α-cristobalite SiO2(101) with 4.9 single silanols per nm², band of the O-H stretch of weakly hydrogen-bonded OH bonded to Si (one mode per cell) at the reacting site after the step O-H* + SiMe3(NC4H8) → O-SiMe2(NC4H8)* + CH4, 1.6 nm² cell; r2SCAN+rVV10 (remark: such values missed their lab check in r2SCAN+rVV10; the product may have lower forms; rough for a hydrogen-bonded group); ν_anh (Morse estimate) 3511 cm⁻¹